Relaxed structures from a DFT study of the reaction Ni(CH2CHCH2)(Cp)* → Ni(CH2CHCH2)* + (Cp)* on Ni/Si-terminated NiSi(111) precovered with 2.6 N(CH3)2 per nm²

They can include metastable forms and reference structures, such as a clean host or a free molecule. Learned potentials proposed many of the starting structures, and made any amorphous part.

A slab (C6H18N3Ni42Si48), relaxed in rev-vdW-DF2 with the first 51 atoms held:
117
Lattice="12.2077 0 0 -3.6401 9.4845 0 0 0 27.5" pbc="T T F"
Si 10.925 0.632 6
Si 5.643 3.794 6
Si 0.36 6.955 6
Ni 10.224 2.833 6.214
Ni 4.942 5.995 6.214
Ni -0.341 9.156 6.214
Si 5.426 0.475 6.349
Si 0.144 3.637 6.349
Si 7.069 6.798 6.349
Si 1.746 1.488 6.425
Si 8.671 4.65 6.425
Si 3.389 7.811 6.425
Ni 3.874 2.291 6.56
Ni -1.409 5.453 6.56
Ni 5.516 8.614 6.56
Si 8.455 1.331 6.774
Si 3.172 4.492 6.774
Si -2.11 7.654 6.774
Ni 6.365 2.25 7.511
Ni 1.083 5.412 7.511
Ni 8.008 8.573 7.511
Ni -0.119 1.743 7.78
Ni 6.806 4.905 7.78
Ni 1.523 8.066 7.78
Si 9.998 2.662 8.517
Si 4.716 5.824 8.517
Si -0.567 8.985 8.517
Ni 2.372 1.702 8.731
Ni 9.297 4.863 8.731
Ni 4.015 8.025 8.731
Si 6.102 0.357 8.942
Si 4.499 2.505 8.866
Si 0.82 3.518 8.942
Si -0.783 5.667 8.866
Si 7.745 6.68 8.942
Si 6.142 8.828 8.866
Ni 8.229 1.16 9.077
Ni 2.947 4.321 9.077
Ni -2.336 7.483 9.077
Si 0.603 0.2 9.291
Si 7.528 3.361 9.291
Si 2.246 6.522 9.291
Ni 10.721 1.119 10.028
Ni 5.438 4.28 10.028
Ni 0.156 7.441 10.028
Ni 4.236 0.612 10.296
Ni -1.046 3.773 10.296
Ni 5.879 6.934 10.296
Si 2.147 1.531 11.033
Si 9.072 4.692 11.033
Si 3.789 7.854 11.033
Ni 6.711 0.563 11.236
Ni 1.456 3.721 11.172
Ni 8.364 6.914 11.278
Si 8.852 1.349 11.399
Si 3.581 4.508 11.431
Si -1.689 7.711 11.443
Si 6.828 8.717 11.411
Si 5.154 2.382 11.462
Si -0.111 5.529 11.489
Ni 0.409 0.049 11.629
Ni 7.302 3.166 11.567
Ni 2.024 6.33 11.588
Si -0.315 2.244 11.812
Si 6.622 5.383 11.753
Si 1.306 8.541 11.756
Ni 9.783 3.132 12.554
Ni 4.494 6.299 12.573
Ni 2.807 0.016 12.731
Ni -2.008 5.756 12.832
Ni 4.947 8.914 12.816
Ni 3.277 2.613 12.876
Si 1.266 3.556 13.506
Si 6.547 0.241 13.589
Si 8.159 6.555 13.65
Ni 7.379 8.778 13.598
Ni 5.756 2.496 13.652
Ni 0.427 5.705 13.736
Si 9.484 1.204 13.949
Si 7.871 3.224 13.912
Ni 6.417 5.006 13.921
Ni 1.155 8.148 13.909
Ni -0.55 1.899 14.041
Si 4.22 4.392 14.008
Si 2.58 6.342 13.967
Si -1.071 7.507 14.006
Si -2.717 9.404 14.124
Si 4.246 0.933 14.347
Si -1.111 4.117 14.281
Si 5.766 7.266 14.296
N 0.492 1.016 15.582
H 2.076 2.438 15.68
H 4.333 9.168 15.932
N 5.418 7.36 16.002
N 4.184 0.904 16.096
H 7.554 9.064 16.085
C 1.326 1.974 16.331
H 5.229 2.733 16.268
H 6.559 5.639 16.443
H -0.533 8.583 16.353
C 11.84 0.321 16.575
C 4.596 8.371 16.641
H 0.672 2.762 16.743
C 4.918 1.88 16.887
C 5.867 6.34 16.937
C 0.159 9.24 16.9
H 3.654 7.936 17.031
H 11.204 1.059 17.09
H 1.839 1.471 17.164
H 1.037 8.631 17.193
H 5.83 1.434 17.335
H 5.016 5.751 17.333
H -3.374 9.292 17.322
H 5.136 8.829 17.493
H 4.287 2.259 17.715
H 3.301 0.089 17.829
H 6.39 6.806 17.795
